[r2SCAN+rVV10] CsRb(SH)(SeH) (P21): incompressibility = 12 GPa